When CsBiS2 [R-3m] is calculated with GGA-PBEsol, the formation energy is -0.81 eV per atom.
We ran vdW-DF2 on Bi2VSbO8 [I-4] (remark: doubtful: the cell and its end members may not have kept one structure) and found that its energy of mixing from BiVO4 and BiSbO4 in the I41/a structure is 16.7 meV/atom.
We ran HSE on GaCu3 [Pm-3m] and found that its formation energy is -0.12 eV per atom.
We ran TM on FeCo2NiN [P4/mmm] and found that its density of states within about 0.2 eV of the Fermi level is 0.690 states/eV per atom, its spin polarisation near the Fermi level is -62.02 % and its largest spin moment on one atom is 2.591 μB.
When V2Al5Zn [Cmmm] is calculated with r²SCAN, the formation energy is -0.27 eV per atom.
When ordered Rb0.5K0.5Sr0.25Ca0.75Sb [Fmm2] is calculated with r²SCAN, the mean electronic relative permittivity is 5.438 and the long-wavelength refractive index (mean over directions) is 2.332.
When ordered Sr2Si0.5Ge0.5O4 [F222] ([100], [001] shear strain component = +2.25%) is calculated with r²SCAN, the computed smallest direct gap is 4.435 eV.
When stannous selenide [P3m1] (-2.4% (0001) biaxial strain) is calculated with rVV10 (remark: doubtful: it relaxed to a cell whose proportions differ from the given one's by over 8%), the density of states within about 0.2 eV of the Fermi level is 0.100 states/eV per atom, the energy relative to the unstrained cell is 5.487 meV/atom and the mean in-plane stress, positive in tension is -1.257 GPa.
We ran HSE on LaSnO [P4/nmm] and found that its computed band gap is 0.00 eV.
We ran GGA-PBEsol on Pb2CdS2Se [Cm] (+3% (001) biaxial strain) (remark: without LO-TO splitting) and found that its highest zone-center phonon is 245 cm⁻¹.
When MgScNO [P4/mmm] is calculated with SCAN, the computed band gap is 1.25 eV.
When Ga4Al3As7 [R3m] is calculated with r²SCAN, the hole mass (harmonic mean over directions) is 0.197 m_e.
We ran PET-OMat-S (machine-learned potential) on VTi2SiC4 [P3m1] and found that its shear modulus (Hill average) is 64.15 GPa, its Young's modulus (Hill average) is 171.5 GPa, its elastic constant C11 is 278.1 GPa, its elastic constant C12 is 128.0 GPa, its elastic constant C13 is 134.1 GPa and its elastic constant C33 is 229.7 GPa.
When Al5PSb4 [I-4] (-2.4% biaxial strain in the (001) plane) is calculated with GGA-PBEsol, the volume is 26.6 Å³ per atom.
When CrRh [P4/mmm] is calculated with r2SCAN+SOC, the density of states within about 0.2 eV of the Fermi level is 0.809 states/eV per atom.
When InAlSe2Te [Cm] ((001)-plane biaxial strain: +1.6%, cell clamped out of plane) is calculated with LDA, the density of states within about 0.2 eV of the Fermi level is 0.074 states/eV per atom.
When ordered Sr0.5Ca0.5O [I4_1/amd] is calculated with revTPSS, the computed smallest direct gap is 3.461 eV.
We ran r²SCAN on La4AgAl [P4/mmm] and found that its computed band gap is 0.00 eV.
When CaInFeF6 [P312] is calculated with BLYP (remark: doubtful: it includes the strain energy of another functional's geometry), the formation energy is -2.79 eV per atom.
When Al2SiO5 [Cmcm] is calculated with GGA-PBEsol, the mean electronic relative permittivity is 3.146 and the long-wavelength refractive index (mean over directions) is 1.774. In the lab, Al2SiO5 (sillimanite, Pnma) shows a refractive index of 1.66 (at 589 nm, single average value).
When RuAsTe [P2_1/c] is calculated with r²SCAN, the lowest optical phonon at the zone centre (negative if imaginary) is 100.8 cm⁻¹, the mean lattice thermal conductivity at 300 K is 21.89 W/(m K) and the mean lattice thermal conductivity at 300 K with a single isotope of each element is 23.88 W/(m K).
When LaNi4Ge [Cmmm] is calculated with r²SCAN, the lattice constant a is 5.171 Å, the lattice constant b is 8.410 Å, the lattice constant c is 4.014 Å, the density is 8.492 g/cm³, the mean distance to the nearest neighbour is 2.513 Å and the mean distance from La to its 18 nearest neighbours is 3.106 Å.
We ran r²SCAN on Sr3TiAl2O9 [P-3m1] (+0.5% (0001) biaxial strain) and found that its volume is 11.3 Å³ per atom.
We ran r2SCAN+rVV10 on ordered In0.5Ga0.5P0.5Sb0.5 [R3m] (+1.2% axial strain in the [0001] direction) and found that its computed band gap is 0.00 eV.
When Mg2Zn2Se3S [C2] is calculated with GGA-PBEsol, the volume is 23.3 Å³ per atom.
We ran HISS on ZrTiSi2 [P21/m] and found that its computed band gap is 0.00 eV.
When Zr2PdN [R-3m] is calculated with r²SCAN (remark: doubtful), the Drude plasma energy (along c) is 2.905 eV and the resistivity times mean free path, ρλ (along c) is 22.95 10⁻¹⁶ Ω m².
We ran r²SCAN on CaZnBr2 [R-3m] (remark: without LO-TO splitting) and found that its highest zone-center phonon is 240 cm⁻¹.
We ran vdW-DF3-opt2 on GaAlPN [P3m1] and found that its volume is 15.7 Å³ per atom.
When LiAg2Ga3O6 [C2/m] is calculated with GGA-PBEsol, the mean distance from Ag to its 2 nearest neighbours is 2.020 Å and the mean distance from Li to its 2 nearest neighbours is 1.946 Å.
When MoNiGa [I4mm] (on the lattice of TaNiGa) is calculated with optPBE-vdW, the resistivity times mean free path, ρλ (in the basal plane) is 8.941 10⁻¹⁶ Ω m² and the resistivity times mean free path, ρλ (along c) is 15.15 10⁻¹⁶ Ω m².
We ran r²SCAN on LiNbIrIn [F-43m] and found that its electron effective mass is 0.34 electron masses.